Calculated properties

Q: What does DD-PBE0 on r2SCAN+rVV10 geometries give for In-doped rutile TiO<sub>2</sub> with 4 In replacing Ti and 2 O vacancies per 8 formula units (lowest arrangement found, stress-free, space group Imma) (remark: not checked against measurements; the rutile cell is probably only metastable)?
A: The theoretical VBM–CBM gap is 4.77 eV.

Q: What does PBEsol on r2SCAN+rVV10 geometries give for a free-standing (110) film of 8 cation layers cut from monoclinic (P21/c) HfO2 (in-plane lattice relaxed, with areas as cut, bare) (remark: not checked against measurements)?
A: The surface energy σ (mean of both faces) is 1.50 J/m^2, the E<sub>rel</sub> (reference: bulk monoclinic P21/c) is 443.2 meV per cation and the size of the vacuum-level shift from one face to the other is 0.01 eV.